DFT results

We ran HISS on Rb4KF5 (space group I4/m) and found that its calculated E_gap is 8.63 eV.
When a molybdenum atom occupying a silicon lattice site (Mo(Si)) in wurtzite-stannite MgCu2SiS4 (1 out of 4) is calculated with r2SCAN+rVV10, the total spin moment per cell is 2 Bohr magnetons and the largest local magnetic moment (spin contribution) is 1.274 Bohr magnetons.
When a neutral In vacancy in Ti4InGeC2 (space group P-6m2) (32-atom cell) is calculated with PBEsol, the average DOS within approximately ±0.4 eV of the Fermi level is 0.514 states/eV per atom.
We ran SOGGA on Co8Fe3Ru3Ni2 (space group Fmm2) (remark: doubtful: it includes the strain energy of another functional's geometry) and found that its ΔHf is 0.10 eV atom⁻¹.
We ran BEEF-vdW on a neutral vacancy on the nitrogen sublattice (V(N)) (site 1 of 3) in Hf5TiN5 (space group C2/m) (supercell of 33 atoms) and found that its average DOS within approximately ±0.4 eV of the Fermi level is 0.432 states/eV per atom.
We ran WC on CaMg2Tl4Al2 (space group C2/m) and found that its ΔHf is -0.06 eV atom⁻¹.
When Br substituting for Te in CuCo2Te4 (space group I41/amd) (1 in 16) is calculated with PBEsol, the energy of substitution is 0.26 eV.
When BaTaRuAs2 (space group I-4m2) is calculated with PBEsol, the average DOS within approximately ±0.4 eV of the Fermi level is 0.540 states/eV per atom.
We ran HSE06 on a (001)-oriented surface of Zr3Sn (space group Cmcm) (7.7 Å thick film) and found that its average DOS within approximately ±0.2 eV of the Fermi level is 0.959 states/eV per atom.
We ran r2SCAN on a (100)-oriented surface of Sc5CN4 (space group I4/m) (10.7 Å thick film) and found that its nearest-neighbor distance averaged over all atoms is 2.162 angstrom, its film thickness (nucleus to nucleus) is 9.863 angstrom and its shortest interatomic distance is 2.052 angstrom.
When SnGeS2Se2 (space group P222) is calculated with r2SCAN+D3(BJ), the mean Ge–neighbor distance (4 nearest neighbors) is 2.304 angstrom.
We ran r2SCAN on H3CuZnO3Cl (space group P2_1/m) and found that its calculated width of the largest electronic gap close to EF is 1.359 eV and its calculated E_gap (HOMO-LUMO) is 1.359 eV.